| compound | space group | system | method | remark | result |
|---|---|---|---|---|---|
| w-boron nitride | - | - | r2SCAN+rVV10 | - | directionally averaged hole effective mass (harmonic mean) 0.665 m₀ |
| B2NP | P3m1, no. 156 | [11-20], [1-100] shear strain component = +1.8% | TPSS | doubtful: so small a gap may close between the k-points | calculated band-gap energy 0.09 eV |